{"formula": "Co3NiSi8", "sg": "Pm-3m", "case": "dilute S solute", "xc": "r2SCAN", "heat of solution of S [eV]": 0.83, "heat of solution of S at saturation [eV]": 1.82, "change of volume by one atom of S [Å³]": 1.0}